monoclinic Ba$_{15}$YbO$_4$F$_{24}$ [Cm] | PBE0 | E$_{form}$: -3.77 eV/atom
MgTi2O4 [Cmcm], no spin | r2SCAN meta-GGA | E$_{form}$: -3.07 eV/atom
trigonal VMnSb$_2$ [P$\bar{3}$m1] | r2SCAN meta-GGA | E$_{form}$: -0.21 eV/atom
LaAg3Au [P21/m], (001) surface | r2SCAN meta-GGA | electron work function: 4.08 eV
tetragonal CuHg$_2$AlTe$_4$ [I$\bar{4}$2m] | HSE06 hybrid DFT | calculated direct gap E$_g$^dir: 0.92 eV | bandgap calculated with spin–orbit coupling (SOC): 0.65 eV
monoclinic Cu$_8$In$_7$AlSe$_8$S$_8$ [C2], (021) surface | r2SCAN meta-GGA | surface formation energy: 0.46 J m⁻²
tetragonal MnGa$_2$ [P4/mmm] | r2SCAN meta-GGA | density: 6.71 g/cm3 | energy above the convex hull of competing phases: 25 meV per atom | cohesive energy E$_c$: 3.13 eV/atom | DOS at E$_F$: 0.38 per eV per atom
cubic MgCo [Fd$\bar{3}$m], (331) surface | r2SCAN meta-GGA | surface formation energy: 1.36 J m⁻²
hexagonal InHf$_4$N$_3$ [P6$_3$/mmc] | r2SCAN meta-GGA | E$_{form}$: -1.52 eV/atom
orthorhombic ScHf$_3$Si$_4$ [Pmm2] | r2SCAN meta-GGA | magnetic moment: 0.00 μB/atom
tetragonal lithium aluminum disulfide [I$\bar{4}$2d], (211) surface | r2SCAN meta-GGA | surface formation energy: 0.82 J m⁻²
tetragonal HfZr$_4$N$_5$ [I4/m], (001) surface | r2SCAN meta-GGA | surface formation energy: 1.59 J m⁻²